First-principles data

| Compound | Space group | Method | Remark | Result |
|---|---|---|---|---|
| Pb2SnGeF8 | P4mm | vdW-DF | - | average electron effective mass 0.77 mₑ |
| Pb₂ZrSnO₆ | Fm3̄m, cubic | GGA-PBEsol | doubtful | harmonic average of the effective mass of holes over crystal directions 0.764 mₑ |
| Al₄TeSe₂S | P3m1, trigonal | MACE-MPA-0+D3(BJ) (machine-learned potential) | - | C44 8.04 GPa; ν_H 0.285 |
| CdSnHg₂Te₄ | Pmmm, orthorhombic | WC | doubtful: it includes the strain energy of another functional's geometry | enthalpy of formation -0.2 eV/atom |